a Si dangling bond (backed by three O) with added F near the interface of SiO2 on Si(001) under 1.5% biaxial tension, 3.6 Å into the amorphous SiO2 from interface 2 / HSE06 (remark: one site in one model; shallow levels aren't counted; a lower structure may be missing) / stable charge across the gap of Si: 0.00 e
interstitial O near the interface of Hf0.5Zr0.5O2/SiO2 on Si(001), 1.5 Å into the amorphous SiO2 from interface 2, the first interface of SiO2 with Hf0.5Zr0.5O2, bonded to 1 O + 1 Si at charge 0, bonded to 2 Si at charge -2 / HSE06 (remark: one site in one model; shallow levels aren't counted) / stable charge across the gap of Si: -2 e
Si4O5N2 on Si(001), Si dangling bond (backed by three Si, a model of the Pb1 centre) with Sb in place of the Si near the interface, 1.1 Å into the Si from interface 2 / TASK (remark: one site in one model; shallow levels aren't counted) / stable charge across the gap of Si: 0.00 e
SH-decorated Si dangling bond with three Si back-bonds near the HfSiO4/Si(001) interface, at a depth of 0.6 Å in Si, measured from interface 2 between its lower (001) face and HfSiO4 / HISS (remark: one site in one model; shallow levels aren't counted; a lower structure may be missing; its depth differs with its charge) / stable charge across the gap of Si: 0.00 e